First-principles data

RPBE run on Sn_5 cluster adsorbed on Rh(111), lowest-energy structure found, unreacted with the surface (remark: the same calculation in r2SCAN+rVV10 missed its lab check; the program warned about an electronic state) finished: binding energy per atom against isolated adatoms (positive if bound) = 0.04 eV, energy to detach one atom as an isolated adatom = 0.02 eV, binding energy per atom against free atoms (positive if bound) = 4.11 eV, energy to split into adsorbed clusters of 3 and 2 atoms = -0.01 eV
r²SCAN with half a core hole run on amorphous In-Zn oxide (In:Zn = 1:5), O atom (neighbours Zn at 1.96 Å (which has 5 O), Zn at 2.00 Å (4 O), In at 2.10 Å (5 O), In at 2.35 Å (6 O)), defect-free, quenched sample 6, 1 eV broadening, energy scale calibrated to ZnO's measured peak (remark: such values missed their lab check; a learned potential made the glass) finished: onset of the O K-edge absorption (where the cross-section reaches 0.25 Mb) = 531.12 eV, centroid of the O K-edge absorption (over 528 to 548 eV) = 538.94 eV, peak energy of the O K-edge absorption (1st of 3 peaks) = 533.0 eV, peak energy of the O K-edge absorption (2nd of 3 peaks) = 539.0 eV, peak energy of the O K-edge absorption (3rd of 3 peaks) = 543.3 eV
r²SCAN on HSE06 geometries run on 4H-SiC (space group P63mc), Si on C's site next to Si on C's site, 4H polytype, charge +1, spin 1/2, on the hexagonal site of C and the hexagonal site of C, about Cs symmetry, nucleus: Si with 3 C at 1.86 to 1.87 Å and 1 Si at 2.22 Å, 2.22 Å from the atom with the most spin, mean of 2 alike finished: net spin on the atom (in its Voronoi cell) = 0.093 electrons
rev-vdW-DF2//r²SCAN+rVV10 run on adsorbate-free Pd(111), reaction H2 → H* + H* (dissociative adsorption), 1.05 nm² supercell (remark: not checked against measurements; its electronic state is in doubt) finished: adsorption energy before reaction (negative if bound) = -0.24 eV, reaction energy (from the separated reactants to the product) = -1.06 eV, reaction energy (from the separated reactants to the product, at the best site found) = -1.12 eV
r²SCAN + harmonic transition-state theory run on silicon dangling bond with two Si neighbors and one O neighbor, near the interface between Si(001) and HfO2, 0.4 Å into the Si from interface 1, the upper (001) face of Si against HfO2, total charge -1, reaction: Si-H + H in a bond of the channel → bare Si + H2 (remark: one path at one site in one model; the bonds that change differ from those named; only H's modes are counted; no tunnelling; the same calculation in HSE06 missed its lab check) finished: kinetic isotope effect on the forward rate, hydrogen over deuterium (at 125 °C) = 3.5, kinetic isotope effect on the forward rate, hydrogen over deuterium (at 400 °C) = 2.1, kinetic isotope effect on the reverse rate, hydrogen over deuterium (at 125 °C) = 3.7, kinetic isotope effect on the reverse rate, hydrogen over deuterium (at 400 °C) = 2.4
RPBE//rev-vdW-DF2 run on AlCl3 on Al-terminated RuAl(100) with a preadsorbed CO density of 11.2 × 10¹⁴ cm⁻², supercell area of 1.07 nm² (remark: the same calculation in rev-vdW-DF2 missed its lab check on clean surfaces; it may split as it lands) finished: adsorption energy (negative if bound) = 0.15 eV
rev-vdW-DF2 run on ZnO(10-10)-supported Ti_2 (clean surface, wurtzite phase), lowest-energy structure found, surface reactions included (remark: the same calculation in r2SCAN+rVV10 missed its lab check; may include a change of the surface itself; an atom lies within the surface; it reacts with the surface, and a lower structure may well be missing) finished: binding energy per atom against isolated adatoms (positive if bound) = -0.06 eV, energy per atom relative to the bulk metal = -2.89 eV
r²SCAN-D4/SMD//B3LYP-D4 with no outer waters run on aqueous conversion of [Zn(C3H4N2)2(OH)(H2O)]⁺ (distorted tetrahedral, singlet, ligand bound by 2 ring N, protonated at ring N ×2) to [Zn(C3H4N2)2(OH)(H2O)2]⁺ (trigonal bipyramidal, singlet, ligand bound by 2 ring N, protonated at ring N ×2), balanced by liquid water; ligand, in any protonation state: imidazole (remark: not checked against measurements) finished: standard Gibbs energy change at 25 °C = 10.6 kJ/mol
HSE06 on r²SCAN geometries run on an extra Au atom in hydrogenated amorphous silicon nitride (SiN:H) with 20% H, charge +1, Fermi level at mid-gap, mean over cells' lowest sites (remark: not checked against measurements; the glass is a bond-switching model; the guest binds to a flaw of the glass in some cells) finished: solution energy (against a free Au atom) = -1.48 eV
r2SCAN run on amorphous indium gallium zinc oxide with an atomic ratio of In:Ga:Zn = 10:1:1, O atom (of a hydroxyl; neighbours Zn at 2.00 Å (which has 5 O), In at 2.24 Å (6 O), In at 2.32 Å (6 O); H at 0.990 Å; 0.99 Å from the defect) at interstitial H (charge +1; as a hydroxyl; nearest metals Zn at 2.5 Å, In at 2.8 Å, In at 2.9 Å, In at 3.0 Å and In at 3.0 Å) (remark: not checked against measurements; a learned potential made the glass; the structure isn't a minimum in HSE06; includes a lasting rearrangement of the glass; without the cell's charged background, about 0.2 eV higher per unit of positive charge; with the core hole its sign may differ) finished: initial-state O 1s binding-energy shift (relative to its element's mean in the defect-free film) = 0.66 eV, initial-state O 1s binding-energy shift (relative to the same atom without the defect) = 1.06 eV
ωB97X-D3(BJ) run on the reactant complex of the gas-phase ligand exchange Nb((CH3)3CN)(N(CH3)2)3 + Zn(C2H5)2 → Nb((CH3)3CN)(N(CH3)2)2(C2H5) + Zn(N(CH3)2)(C2H5), singlet finished: Zn-N distance (bond that the reaction forms) = 2.42 Å, Zn-N Mayer bond order (bond that the reaction forms) = 0.11
r²SCAN-D4/SMD//B3LYP-D4 run on aqueous F⁻/NH4⁺ cleavage of the Ge–Ge bond in Ge(GeH3)2(OH)–GeH3, a cluster model for germanium, extra explicit H2O: 3, etchant: 1 mol/L, preassociated, pathway: direct, no adduct (remark: this method missed its lab check; ωB97M-V's barriers for Ge and SiGe are far above those from measured etch rates) finished: Gibbs energy barrier at 25 °C (largest rise from the reactants or any minimum reached first) = 119.4 kJ/mol, log10 of the Eyring rate per bond in s⁻¹ (25 °C, 1 mol/L of preassociated etchant) = -8.1
r²SCAN+rVV10 run on hydrogenated amorphous SiC with 42 atomic percent hydrogen (simulated as Si40C44H60), reaction Si-C + CH3OH → Si-OCH3 + H-C of one molecule with one Si-C bond, at one 1.91 Å bond picked for a low transition state, with the attacked Si bonded to 1 H and 3 C, and the leaving C to 1 H and 3 Si at angles of 101°, 103° and 131° to the bond, in the product (remark: the glass is a bond-switching model) finished: distance from the attacked Si to the leaving C = 3.51 Å, distance from the attacked Si to the molecule's O = 1.66 Å, distance from the molecule's O to the transferred H = 2.47 Å, distance from the leaving C to the transferred H = 1.09 Å
rev-vdW-DF2//r²SCAN+rVV10 run on clean Ge(001)-(2×1) surface, reaction SiHCl3(g) → SiCl3* + H* (dissociative adsorption; SiCl3 goes to the Sn atom and H to the Ge atom) at neighbouring atoms of two dimers in one row (bare Ge and bare Sn), 2.56 nm² supercell (remark: not checked against measurements) finished: adsorption energy before reaction (negative if bound) = -0.37 eV, reaction energy (from the separated reactants to the product) = -0.82 eV
r²SCAN on r²SCAN+rVV10 geometries run on GeSe2 in non-crystalline form, reaction Se-Se + CH3OH → Se-OCH3 + H-Se of one molecule with one Se-Se bond, at one 2.36 Å bond picked for a low transition state, with the attacked Se bonded to 1 Ge and 1 Se, and the leaving Se to 1 Se and 1 Ge at an angle of 101° to the bond (remark: not checked against measurements; a learned potential made the glass) finished: energy of the molecule beside the bond before it reacts (relative to the free gas and the empty glass) = -0.02 eV
RPBE on rescaled r²SCAN geometries run on cubic Au (space group Fm-3m, cubic), unsupported nanowire of diameter 2.3 nm with its axis along [110], made, longitudinal transport at 300 K, 69 atoms per period (remark: not checked against measurements) finished: ballistic conductance = 48.7 G₀, ballistic conductance per cross-sectional area = 0.877 ×10¹⁵ S/m², ratio to the bulk's ballistic conductance per area = 1.01, ratio to the bulk's conductivity (at the same constant relaxation time) = 0.873
HSE06 run on an O vacancy with added H near the interface of amorphous HfO2 on amorphous Al2O3, 0.1 Å into the amorphous Al2O3 from interface 1 (remark: one site in one model; a lower structure may be missing; the passivant doesn't stay bonded at the defect; its depth differs with its charge; not checked against measurements) finished: binding energy (positive if bound) relative to a free H atom (Fermi level at the VBM of amorphous HfO2) = 5.60 eV, binding energy (positive if bound) relative to a free H atom (Fermi level at mid-gap of amorphous HfO2) = 2.82 eV
r2SCAN run on a-InZnO (In:Zn = 2:1), O atom (bonded to 1 In and 2 Zn; 3.84 Å from the defect) at interstitial H (charge +1; as a hydroxyl; nearest metals In at 2.6 Å, In at 2.7 Å, In at 3.0 Å, In at 3.1 Å and In at 3.1 Å) (remark: not checked against measurements; a learned potential made the glass; includes a lasting rearrangement of the glass; without the cell's charged background, about 0.2 eV higher per unit of positive charge; with the core hole its sign may differ) finished: initial-state O 1s binding-energy shift (relative to its element's mean in the defect-free film) = -0.10 eV, initial-state O 1s binding-energy shift (relative to the same atom without the defect) = 0.15 eV
rev-vdW-DF2 run on α-cristobalite SiO2(101) with 4.9 single silanols per nm², band of the O-H stretch of hydrogen-bonded OH bonded to Si (2 modes per cell) at the reacting site before the step Hf-O-H* + ZnEt2 → Hf-O-ZnEt* + C2H6 (earlier: HfCl4 binds at O-H and loses Cl as HCl, then H2O replaces the grafted group's Cl with OH, releasing HCl (three times)), 1.6 nm² cell finished: mean length of the stretching bonds = 0.995 Å
ωB97X-D3(BJ) run on gas-phase reaction MoH2(O)Cl2 + H2 → MoH3(O)Cl + HCl finished: H-Cl distance (new bond in the second product) = 1.28 Å, H-Cl Mayer bond order (new bond in the second product) = 0.99
HSE06 on r²SCAN+rVV10 geometries run on polar Pca2₁ Hf0.5Zr0.5O2 containing Y on 12.5% of cation sites together with compensating O-site vacancies on 3.12% of O sites, (111) layer under equibiaxial strain of 0%, one Hf14Zr14Y4O62 special quasi-random cell, domain-wall-free polarization reversal through the tetragonal phase (remark: not checked against measurements; the reversed state isn't stable) finished: barrier to reach the tetragonal phase = 19.3 meV per formula unit
PBEsol run on Ru occupying Si sites at the (211) twin boundary of C11b WSi2, A = 0.85 nm² per solute (remark: not checked against measurements) finished: Rice-Wang change in the work of separation per solute atom (negative if embrittling) (solute at its most stable site on either fracture surface) = -0.05 eV
HSE06 ΔSCF on r²SCAN+rVV10 geometries run on hydroxylated m-HfO2(-111) with 2.3 terminal OH, 2.3 bridging OH and 2.3 H2O per nm², C atom (in C12H33HfN4; bonded to 3 H and N; C-N 1.46 Å; one of 3 alike) of reacted Hf(NEtMe)4 (turned into C12H33HfN4 (with H from the slab, on Hf and O)), adsorbed at a surface density of 0.76 × 10¹⁴ per cm² (remark: not checked against measurements; other products may be lower) finished: core-level C 1s binding-energy shift (relative to C bonded to 3 H and N in gaseous Hf(NEtMe)4, a mean over 4 such atoms) = -0.61 eV
r2SCAN run on near-interfacial V_O in an amorphous La2O3/SiO2 bilayer, both layers amorphous, 5.9 Å into the amorphous SiO2 from interface 1, total charge 0, reaction: Si-Si + HF → Si-F + H-Si (remark: one path at one site in one model; an end point may not be fully relaxed; only H's modes are counted; not checked against measurements) finished: zero-point correction to the forward barrier (with hydrogen) = -0.146 eV, zero-point correction to the forward barrier (with deuterium) = -0.103 eV, zero-point correction to the reverse barrier (with hydrogen) = -0.105 eV, zero-point correction to the reverse barrier (with deuterium) = -0.074 eV, zero-point correction to the reaction energy (with hydrogen) = -0.041 eV, zero-point correction to the reaction energy (with deuterium) = -0.029 eV
rev-vdW-DF2 run on reaction Si(CH3)(N(C(CH3)(NCH3))(CH3))* → Me-amd* + SiCH3* on Co(0001), Me-amd: N,N'-dimethylacetamidinate (remark: not checked against measurements) finished: reaction energy (each species adsorbed separately) = -0.13 eV
PBEsol run on single Co adatom on a coherently strained Rh bilayer on a substrate of Ir(111) (remark: not checked against measurements; the added element's arrangement is assumed) finished: hopping diffusion barrier in the easiest direction = 0.288 eV
r2SCAN run on PtAl2 (space group Fm-3m), fluorite-type structure, in compression along [111], other stresses relaxed (remark: past the first instability in r2SCAN) finished: shortest Al-Al distance (among the unstrained crystal's neighbours, at the highest stress) = 2.64 Å, longest Al-Al distance (among the unstrained crystal's neighbours, at the highest stress) = 3.36 Å, shortest Pt-Al distance (among the unstrained crystal's neighbours, at the highest stress) = 2.4 Å, longest Pt-Al distance (among the unstrained crystal's neighbours, at the highest stress) = 2.60 Å
HSE06 run on Ga vacancy (V_Ga) near the heterojunction of pseudomorphic Al0.25Ga0.75N with GaN(0001), 4.2 Å into GaN from interface 2, N-face GaN (000-1) / Al0.25Ga0.75N, 4-fold N coordination (remark: one site in one model) finished: net spin moment (charge state -3) = 0.00 μB, shortest distance across the vacancy, N-N (charge state -3) = 3.49 Å
PBE0-D3(BJ)//ωB97X-D3(BJ) run on gaseous RhCp(CO)(NCMe), name: (acetonitrile)(carbonyl)(cyclopentadienyl)rhodium (remark: not checked against measurements; the ion may have a lower form) finished: adiabatic electron affinity (the anion is rearranged) = 0.67 eV
HSE06 run on monoclinic InGaZnO4 (space group P2/m, monoclinic), substitutional tungsten impurity at the gallium site, Ga and Zn ordered in rows, charge +2, spin 1/2, about Cs symmetry, nucleus: In with 6 O at 2.12 to 2.29 Å, 3.69 Å from the atom with the most spin, mean of 2 alike (remark: sensitive to the k-mesh; the isotropic part lacks core polarization) finished: isotropic ¹¹⁵In hyperfine coupling a = 37.2 MHz, axial ¹¹⁵In hyperfine coupling b (A∥ = a + 2b) = 1.52 MHz
r²SCAN-D4//ωB97X-D3(BJ) run on the gas-phase oxidative addition RhH(PF3)3 + HI → RhH2I(PF3)3 (remark: the same calculation in ωB97M-V missed its lab check on transition metals' reaction enthalpies) finished: reaction enthalpy at 298 K = -121.8 kJ/mol
RPBE run on one adsorbed Sn atom on an Fe(100) substrate finished: distance to the nearest Fe atom (at the easiest hop's saddle) = 2.57 Å, height above the clean surface's outermost atom (at the easiest hop's saddle) = 1.77 Å, Bader charge (at the easiest hop's saddle) = 0.01 e, magnitude of its Hirshfeld spin moment (at the easiest hop's saddle) = 0.19 μB